DFT results

compound  space group  case  method  remark  E_f [eV per atom]
O4 Ta1 Ti1  Cmc2₁, orthorhombic  -  MACE-MPA-0 (machine-learned potential)  -  -2.90
Ba1 Bi1 Cu1 S3  P2₁/m, monoclinic  -  SCAN  doubtful: it includes the strain energy of another functional's geometry  -1.05
Ag1 Ni3 Sb1 Sn2  Cm, monoclinic  -  SevenNet-l3i5 (machine-learned potential)  -  -0.13
Ir1 Mn1 O4  Pmc2₁, orthorhombic  -  MS-B86bl  doubtful: it includes the strain energy of another functional's geometry  -0.94
Bi2 O6 Pb1  P-31m, trigonal  -  WC  doubtful: it includes the strain energy of another functional's geometry  -0.84
Cd1 Ni3  Pmm2, orthorhombic  -  RPA@PBEsol  doubtful: it includes the strain energy of another functional's geometry  0.15
Ag1 Al1 Mg1 Se3  Cm, monoclinic  Cm order with 57% unlike pairs  HSE06  -  -0.90
Au5 Ba2 P1 Sb2  P-4m2, tetragonal  -  vdW-DF3-opt2  doubtful: it includes the strain energy of another functional's geometry  -0.48
As4 Ga4 In3 P3  R3m, rhombohedral  -  TM  doubtful: it includes the strain energy of another functional's geometry  -0.22
YTiVIr2  I-4m2  -  RPA@r2SCAN  -  -0.67
Ga1 In4 P5  I-4, tetragonal  -  r2SCAN  -  -0.40
Ca1 Cd1 Sr4  P4/mmm, tetragonal  -  r2SCAN+D3(BJ)  -  -0.10
MnPt5  Amm2  -  r2SCAN  -  -0.26
Ca1 Fe1 Pd1 Si2  I-4m2, tetragonal  -  PET-OMat-S (machine-learned potential)  -  -0.60
Au1 Ba1 Sn1  P6₃/mmc, hexagonal  -  SG4  -  -0.67
Hg1 Li2 S2 Se2 Sn1  Fmm2, orthorhombic  -  BEEF-vdW  -  -0.74
Ce3ZnN  P4/mmm  -  SCAN+rVV10  -  -0.75
Ta2Co3Cu  R-3m  -  LAK  doubtful: it includes the strain energy of another functional's geometry  0.19
Li4Zn3  P6/mmm  -  HSE06  doubtful: it includes the strain energy of another functional's geometry  -0.14
Mg1 O1 Zr3  Cmcm, orthorhombic  -  LDA  doubtful: it includes the strain energy of another functional's geometry  -1.26
Ga6 S2 Se3  R-3m, rhombohedral  -  PET-OMat-S (machine-learned potential)  -  -0.35
Au2Zn2F7  C2/m  -  LDA  doubtful: it includes the strain energy of another functional's geometry  -1.56
Hf1 O6 Si1 Zr1  I4mm, tetragonal  -  r2SCAN+rVV10  doubtful: it includes the strain energy of another functional's geometry  -3.03
Na1 Rb1 S4 Sc2  P-6m2, hexagonal  -  r2SCAN  -  -2.01
Au1 Cl4 Tl1  C2/m, monoclinic  -  RPA@r2SCAN  -  -0.63
IrBiO4  C2/c  -  BEEF-vdW  -  -0.94
Ba1 Br1 P1 Sr1  R3m, rhombohedral  -  PBEsol  -  -1.64
Co4 Ge4 Ta3  Immm, orthorhombic  -  rSCAN  doubtful: it includes the strain energy of another functional's geometry  -0.24
Co1 Ti4 Zn3  P4/mmm, tetragonal  -  r2SCAN+rVV10  -  -0.23
Nb3 O10 V1  Pm, monoclinic  -  r2SCAN+D3(BJ)  -  -2.75
Hf3Rh4Ni  P4/mmm  -  LDA  doubtful: it includes the strain energy of another functional's geometry  -0.69
La1 Ni1 Sb2  P4/nmm, tetragonal  -  rMS-RPBEl  -  -0.81